formation of cyclo[C(CH2CH)CHCHCHCH]* and H* from cyclo[C(CH2CH2)CHCHCHCH]* on the Ir(100) facet by harmonic transition-state theory on rev-vdW-DF2 (remark: this method missed its lab check on barriers) -> log10 of the forward rate coefficient in s⁻¹ at 200 °C 12.5, log10 of the forward rate coefficient in s⁻¹ at 300 °C 12.6, log10 of the forward rate coefficient in s⁻¹ at 400 °C 12.6, log10 of the reverse rate coefficient in s⁻¹ per surface site at 300 °C, for unit coverages of the reacting species 7.1
transfer of the cyclo-CCHCHCHCH ligand from the Ru adatom of Ru(cyclo-CCHCHCHCH)* to the Ru(10-11) surface by harmonic transition-state theory on rev-vdW-DF2 (remark: this method missed its lab check on barriers; an adsorbate's ring lies on the surface, and has nearly left its metal) -> log10 of the forward rate coefficient in s⁻¹ at 200 °C 6.5, log10 of the forward rate coefficient in s⁻¹ at 300 °C 7.7, log10 of the forward rate coefficient in s⁻¹ at 400 °C 8.6